Computed values

Crystal  Space group  Method  Colour CIELAB (L*)  Colour CIELAB (a*)  Colour CIELAB (b*)  Colour CIELAB (C*)
tetragonal ZnRh₅Sc₂Si₂  P4/mbm  r2SCAN meta-GGA  79  0.00  9  9
tetragonal CuRuTi₂  P4/mmm  r2SCAN meta-GGA  75  2  2  3
NiIrP  F-43m  r2SCAN meta-GGA  77  2  10  10
orthorhombic Cu₃Si  Imm2  r2SCAN meta-GGA  83  -1  1  2